First-principles data

At the PBE level, TiMn5Sn2 (space group Amm2, orthorhombic) (+1.5% biaxial strain parallel to (100)) (remark: doubtful) shows a net magnetic moment μ of 1.2 μ_B/atom.
At the HSEsol level, Mn2PBr (space group Cm, monoclinic) (-2% strain applied along the [100] axis) shows a net magnetic moment μ of 0.0 μ_B/atom.
According to PBEsol, MnCoPtNi (space group Imma, orthorhombic) (-1% biaxial strain parallel to (001)) has a net magnetic moment μ of 1.3 μ_B/atom.
According to optB88-vdW, BaCaRu2O6 (space group I-42m) (on the lattice of SrCaRu2O6) has a net magnetic moment μ of 0.3 μ_B/atom.
At the LAK level, MnPdPtNi (space group Pmmm, orthorhombic) (4 GPa) shows a net magnetic moment μ of 1.3 μ_B/atom.
According to PBEsol, K2CoNiF6 (space group P4/mmm) (+1% biaxial strain in the (001) plane, other dimensions held) (remark: doubtful: the run may have ended in a false, metastable or unconverged electronic or spin state) has a net magnetic moment μ of 0.3 μ_B/atom.
At the PBEsol level, Mn2NiO3 (space group P-3m1, trigonal) (-2.4% strain along [0001], no Poisson relaxation) (remark: doubtful: the cells may differ in a second way, such as a distortion that only some of them made, so their differences needn't come from the stated change) shows a net magnetic moment μ of 1.6 μ_B/atom.
At the PBE+U level, SrCr2Si2O8 (space group P-3c1, trigonal) shows a net magnetic moment μ of 0.0 μ_B/atom.
According to r2SCAN, CoGe (space group Pm-3m, cubic) has a net magnetic moment μ of 0.5 μ_B/atom.
According to PBE, Fe2Co2PtNi7 (space group Pmm2, orthorhombic) (+1.5% biaxial strain parallel to (001)) has a net magnetic moment μ of 1.1 μ_B/atom.
At the PBEsol level, L12 PtNi3 (space group Pm-3m, cubic) shows a net magnetic moment μ of 0.6 μ_B/atom. In experiments on it, the saturation moment per atom is 0.415 μB (Cu3Au type, 0 K, ordered state).
According to PBEsol, Fe2CoPtNi8 (space group Amm2, orthorhombic) has a net magnetic moment μ of 1.0 μ_B/atom.
At the PBEsol level, CdCoO2 (space group Pmc21, orthorhombic) (antiferromagnetic order between adjacent (001) planes) shows a net magnetic moment μ of 0.0 μ_B/atom.
At the PBE level, Ru3Co2 (space group P-3m1, trigonal) shows a net magnetic moment μ of 0.5 μ_B/atom.
According to HSE03, WVS3Se (space group P3m1, trigonal) (+3% strain applied along the [11-20] axis) has a net magnetic moment μ of 0.2 μ_B/atom.
At the PBE+U level, Mn2SnO4 (space group Imma, orthorhombic) shows a net magnetic moment μ of 0.0 μ_B/atom. In the lab, Mn2SnO4 (inverse spinel, Fd-3m) shows a saturation moment per atom of 0.0529 μB (low temperature, canted spins).